{"formula": "bare monoclinic HfO2(001)", "case": "etch step NF3(g) → F (on 2 Hf) + NF2 (on 1 Hf) (NF3 breaking its N-F bond), 1.06 nm² cell", "xc": "r²SCAN+rVV10", "remark": "the surface is metastable, as it has a lower form", "interatomic F-N distance in the activated complex (bond cleaved by the reaction) [Å]": 1.82, "ω_imag at the TS, lower bound on its absolute value [cm-1]": 414}
{"formula": "bare m-ZrO2(-111) surface", "case": "etch step NF3(g) → 2 F (each on 1 Zr) + F (on 2 Zr) + N (on 1 O), which forms NO, where the NO is held as a cation (NF3 breaking its N-F bond), 1.33 nm² cell", "xc": "r²SCAN+rVV10", "interatomic F-N distance in the activated complex (bond cleaved by the reaction) [Å]": 1.71, "ω_imag at the TS, lower bound on its absolute value [cm-1]": 177}